| formula | symmetry | theory | remark | formation energy [eV/atom] | observed |
|---|---|---|---|---|---|
| F6GaLiTl2 | No. 164 | MS2 | doubtful: it includes the strain energy of another functional's geometry | -2.22 | - |
| CoF6Pb | No. 148 | r2SCAN | - | -2.18 | - |
| Cd2MgZn3Se6 | P1 | LDA | doubtful: it includes the strain energy of another functional's geometry | -0.64 | - |
| Ga2SrYZn2 | No. 164 | r2SCAN | - | -0.57 | - |
| Hf5W | No. 123 | optB86b-vdW | - | 0.11 | - |
| Al3Ir2Pd | No. 123 | r2SCAN+SOC | - | -0.97 | - |
| ZrTiPd | Cmcm | LAK | doubtful: it includes the strain energy of another functional's geometry | -0.34 | - |
| AlAs2In2N | No. 156 | rSCAN | - | -0.32 | - |
| SSc2 | No. 186 | SevenNet-l3i5 (machine-learned potential) | - | -1.20 | - |
| B2Co2La | No. 70 | r2SCAN | - | -0.39 | - |
| SrCuIn2Ge | I4mm | PBEsol | - | -0.37 | - |
| dipalladium silicide (Pd2Si) | No. 166 | optB86b-vdW | - | -0.58 | Pd2Si (P-62m): formation enthalpy -240 kJ/mol (298 K) |
| ordered Mg0.2Cd0.4Zn0.4O | No. 160 | r2SCAN+rVV10 | - | -1.67 | - |
| Cd2Ga2S5 | No. 164 | rVV10 | - | -0.71 | - |
| AgGaZn5 | P4/mmm | r2SCAN | - | 0.09 | - |
| Ba2O6PdY | No. 225 | HSE06 | doubtful: it includes the strain energy of another functional's geometry | -2.10 | - |